Task: estimate the hybrid DFT (HSE06) result for polar orthorhombic (Pca21) HfO2 with Gd on 12.5% of the cation sites and F on 6.25% of the anion sites (stress-free, one quasi-random Hf28Gd4O60F4 cell) (remark: not checked against measurements).
Answer: Hill bulk modulus 210 GPa and Hill shear modulus 105 GPa

Task: estimate the r2SCAN+rVV10 result for polar orthorhombic (Pca21) Hf$_{0.25}$Zr$_{0.75}$O$_{2}$ with Mg on 6.25% of the cation sites and compensating vacancies on 3.12% of the O sites (unstressed, disorder represented by a single Zr$_{23}$Hf$_{7}$Mg$_{2}$O$_{62}$ quasirandom cell) (remark: not checked against measurements).
Answer: Hill bulk modulus 207 GPa and Hill shear modulus 96 GPa

Q: What does r2SCAN+rVV10 give for cation–anion co-doped tetragonal Hf$_{0.5}$Zr$_{0.5}$O$_{2}$ (P42/nmc) with Ga on 3.12% of cation sites and F on 1.56% of anion sites (unstressed, disorder represented by a single Zr$_{16}$Hf$_{15}$GaO$_{63}$F quasirandom cell) (remark: not checked against measurements)?
A: The Hill bulk modulus is 188 GPa and the Hill shear modulus is 61 GPa.

Task: estimate the r2SCAN+rVV10 result for HfO$_{2}$, tetragonal, S.G. P42/nmc, cation sites 3.12% Sr and 6.25% Ta (unstressed, disorder represented by a single Hf$_{29}$Ta$_{2}$SrO$_{64}$ quasirandom cell) (remark: not checked against measurements; the tetragonal cell is distorted, and is tetragonal only on average).
Answer: Hill bulk modulus 236 GPa and Hill shear modulus 75 GPa

Task: estimate the r2SCAN+rVV10 result for the tetragonal phase of ZrO$_{2}$ (space group P42/nmc) with Al substituting 12.5% of cation sites, charge-compensating vacancies on 3.12% of O sites, and the dopants grouped together on neighbouring sites (Zr$_{28}$Al$_{4}$O$_{62}$ supercell, cell shape and volume relaxed to zero stress) (remark: not checked against measurements).
Answer: Hill bulk modulus 176 GPa and Hill shear modulus 53 GPa

Q: What does r2SCAN+rVV10 give for vacancy-compensated Ba-doped Hf$_{0.75}$Zr$_{0.25}$O$_{2}$ (monoclinic, P21/c) with 6.25% Ba on cation sites and 3.12% vacancies on O sites (unstressed, disorder represented by a single Hf$_{23}$Zr$_{7}$Ba$_{2}$O$_{62}$ quasirandom cell) (remark: not checked against measurements)?
A: The Hill bulk modulus is 161 GPa and the Hill shear modulus is 93 GPa.

Task: estimate the r2SCAN+rVV10 result for Pca21-phase Hf$_{0.5}$Zr$_{0.5}$O$_{2}$ doped with 6.25% La and 6.25% Y (cation-site basis) and containing 3.12% compensating O vacancies (O-site basis) (unstressed, disorder represented by a single Hf$_{14}$Zr$_{14}$La$_{2}$Y$_{2}$O$_{62}$ quasirandom cell) (remark: not checked against measurements).
Answer: Hill bulk modulus 205 GPa and Hill shear modulus 91 GPa

Task: estimate the hybrid DFT (HSE06) result for Pca21-phase HfO$_{2}$ doped with 3.12% Al and 3.12% Sc (cation-site basis) and containing 1.56% compensating O vacancies (O-site basis) (unstressed, disorder represented by a single Hf$_{30}$AlScO$_{63}$ quasirandom cell) (remark: not checked against measurements).
Answer: Hill bulk modulus 203 GPa and Hill shear modulus 107 GPa

Q: What does hybrid DFT (HSE06) give for polar orthorhombic (Pca21) Hf0.5Zr0.5O2 with La on 12.5% of the cation sites and Mo on 6.25% of the cation sites (stress-free, one quasi-random Hf13Zr13La4Mo2O64 cell) (remark: not checked against measurements; the polar phase is strongly distorted; uncertain, as one strain is very soft)?
A: The Hill bulk modulus is 77 GPa and the Hill shear modulus is 47 GPa.

Q: What does r2SCAN+rVV10 give for cation–anion co-doped tetragonal Hf$_{0.5}$Zr$_{0.5}$O$_{2}$ (P42/nmc) with Sc on 3.12% of cation sites and F on 1.56% of anion sites (unstressed, disorder represented by a single Zr$_{16}$Hf$_{15}$ScO$_{63}$F quasirandom cell) (remark: not checked against measurements)?
A: The Hill bulk modulus is 197 GPa and the Hill shear modulus is 70 GPa.

Task: estimate the r2SCAN+rVV10 result for polar orthorhombic (Pca21) Hf$_{0.5}$Zr$_{0.5}$O$_{2}$ with Se on 6.25% of the anion sites (unstressed, disorder represented by a single Hf$_{16}$Zr$_{16}$O$_{60}$Se$_{4}$ quasirandom cell) (remark: not checked against measurements).
Answer: Hill bulk modulus 193 GPa and Hill shear modulus 77 GPa

Task: estimate the hybrid DFT (HSE06) result for cation–anion codoped Pca2₁ Hf$_{0.5}$Zr$_{0.5}$O$_{2}$ (Al on 3.12% of cation sites, H on 1.56% of anion sites) (unstressed, disorder represented by a single Zr$_{16}$Hf$_{15}$AlO$_{63}$H quasirandom cell) (remark: not checked against measurements).
Answer: Hill bulk modulus 207 GPa and Hill shear modulus 109 GPa

Task: estimate the hybrid DFT (HSE06) result for polar orthorhombic (Pca21) Hf0.25Zr0.75O2 with Ba on 3.12% of the cation sites and compensating vacancies on 1.56% of the O sites (stress-free, one quasi-random Zr24Hf7BaO63 cell) (remark: not checked against measurements).
Answer: Hill bulk modulus 195 GPa and Hill shear modulus 102 GPa

Task: estimate the DFT (r2SCAN) result for polar orthorhombic (Pca21) HfO2 with La on 6.25% of the cation sites and W on 3.12% of the cation sites (stress-free, one quasi-random Hf29La2WO64 cell) (remark: not checked against measurements).
Answer: Hill bulk modulus 194 GPa and Hill shear modulus 104 GPa

Q: What does DFT (r2SCAN) give for Mg,Mo-codoped polar orthorhombic HfO$_{2}$ (Pca2₁) with 6.25% Mg and 6.25% Mo on the cation sites (unstressed, disorder represented by a single Hf$_{28}$Mg$_{2}$Mo$_{2}$O$_{64}$ quasirandom cell) (remark: not checked against measurements)?
A: The Hill bulk modulus is 185 GPa and the Hill shear modulus is 104 GPa.

Q: What does r2SCAN+rVV10 give for Mg,W-codoped polar orthorhombic HfO$_{2}$ (Pca2₁) with 3.12% Mg and 3.12% W on the cation sites (unstressed, disorder represented by a single Hf$_{30}$MgWO$_{64}$ quasirandom cell) (remark: not checked against measurements)?
A: The Hill bulk modulus is 217 GPa and the Hill shear modulus is 116 GPa.

Task: estimate the r2SCAN+rVV10 result for polar orthorhombic (Pca21) HfO$_{2}$ with Ho on 12.5% of the cation sites and compensating vacancies on 3.12% of the O sites (unstressed, disorder represented by a single Hf$_{28}$Ho$_{4}$O$_{62}$ quasirandom cell) (remark: not checked against measurements).
Answer: Hill bulk modulus 213 GPa and Hill shear modulus 94 GPa

Task: estimate the DFT (r2SCAN) result for Sr,Mo-codoped polar orthorhombic HfO$_{2}$ (Pca2₁) with 3.12% Sr and 3.12% Mo on the cation sites (unstressed, disorder represented by a single Hf$_{30}$SrMoO$_{64}$ quasirandom cell) (remark: not checked against measurements).
Answer: Hill bulk modulus 192 GPa and Hill shear modulus 107 GPa

Q: What does DFT (r2SCAN) give for polar orthorhombic (Pca21) HfO2 with Sr on 6.25% of the cation sites and Nb on 12.5% of the cation sites (stress-free, one quasi-random Hf26Nb4Sr2O64 cell) (remark: not checked against measurements)?
A: The Hill bulk modulus is 186 GPa and the Hill shear modulus is 97 GPa.

Q: What does r2SCAN+rVV10 give for t-Hf$_{0.5}$Zr$_{0.5}$O$_{2}$ (space group P42/nmc) co-doped with 6.25% Gd and 3.12% Ge on cation sites plus 1.56% compensating V_O per O site (unstressed, disorder represented by a single Zr$_{15}$Hf$_{14}$Gd$_{2}$GeO$_{63}$ quasirandom cell) (remark: not checked against measurements)?
A: The Hill bulk modulus is 203 GPa and the Hill shear modulus is 64 GPa.

Q: What does DFT-LDA give for La,V-codoped polar orthorhombic ZrO$_{2}$ (Pca2₁) with 9.38% La and 9.38% V on the cation sites (unstressed, disorder represented by a single Zr$_{26}$La$_{3}$V$_{3}$O$_{64}$ quasirandom cell) (remark: not checked against measurements; uncertain, as one strain is very soft)?
A: The Hill bulk modulus is 159 GPa and the Hill shear modulus is 74 GPa.

Q: What does r2SCAN+rVV10 give for Sc,Mo-codoped polar orthorhombic HfO$_{2}$ (Pca2₁) with 6.25% Sc and 3.12% Mo on the cation sites (unstressed, disorder represented by a single Hf$_{29}$Sc$_{2}$MoO$_{64}$ quasirandom cell) (remark: not checked against measurements)?
A: The Hill bulk modulus is 215 GPa and the Hill shear modulus is 116 GPa.